DFT results

[HISS] A15 niobium-tin, +2.4% uniaxial deformation along [001]: electronic DOS in a window of about ±0.2 eV centered on the Fermi energy = 0.767 states/eV per atom, total energy per atom referenced to zero strain = -1.299 meV/atom, uniaxial stress (+ tensile, − compressive) = 2.870 GPa
[HSE] triclinic Sn₂Te₃ [P1], ε_biax = +1% in the (001) plane, all other strains zero: mean nearest-neighbour distance = 2.875 angstrom, d_min(Sn–first shell) = 2.921 angstrom, maximum first-shell Sn–neighbour separation r_max = 3.836 angstrom
[PET-OMat-S (machine-learned potential)] monoclinic Sr₂CaB₂Se₆ [C2/m]: atomic volume = 26.7 Å^3/atom
[SG4] monoclinic Na₆AsPS₈ [Pm], +2% uniaxial deformation along [001]: calculated minimum direct energy gap = 2.210 eV
[MS1] Ca3AlNSb2 [Immm]: ΔEf = -0.85 eV atom⁻¹
[BEEF-vdW] trigonal Hf₂PdNi₃Al₂ [P3m1], -1.5% [112̄0] uniaxial strain, lateral dimensions fixed: electronic DOS in a window of about ±0.2 eV centered on the Fermi energy = 0.594 states/eV per atom
[r²SCAN] orthorhombic MgCd₂Y₃Au₂Ag [Amm2], Amm2 ordered phase, 67% dissimilar pairs: electronic DOS in a window of about ±0.4 eV centered on the Fermi energy = 0.635 states/eV per atom
[r2SCAN+D3(BJ)] C2N4O4Se3 [C2/c], on the lattice of C2N4O4S3: mean nearest-neighbour distance = 1.441 angstrom, avg. NN distance at the Se site (2 neighbors) = 1.778 angstrom
[rev-vdW-DF2] Ta3W2Mo3 [Pmmm], +1% biaxial strain in the (001) plane: atomic volume = 16.6 Å^3/atom
[mBJ] tetragonal Pb₂ZrO₂Se₂ [I4/mmm]: directional harmonic mean hole mass ⟨1/mh*⟩⁻¹ = 0.307 m0
[rev-vdW-DF2] monoclinic TeAsCl [C2/m] (remark: doubtful: the gap is so narrow that the bands may be crossed or inverted): calculated bandgap energy = 0.13 eV
[rVV10] monoclinic GeH₂Cl₂ [C2/m]: calculated bandgap energy = 2.67 eV
[PET-OMat-S (machine-learned potential)] orthorhombic Nb₃V₃Fe₂ [Fmmm], Fmmm ordered phase, 75% dissimilar pairs: atomic volume = 14.5 Å^3/atom
[PBEsol+SOC] rhombohedral Ba₂CoAu [R3m]: electronic DOS in a window of about ±0.2 eV centered on the Fermi energy = 1.483 states/eV per atom, maximum atom-resolved spin moment = 1.198 Bohr magnetons, largest single-atom μ_orb (magnitude) = 0.176 Bohr magnetons
[r²SCAN] CrTi2MoN4 [R3m] (remark: doubtful: it includes the strain energy of another functional's geometry): ΔEf = -1.23 eV atom⁻¹
[r²SCAN] HfZr2Pt4Bi4 [C2]: crystal density = 12.14 g/cc, mean nearest-neighbour distance = 2.751 angstrom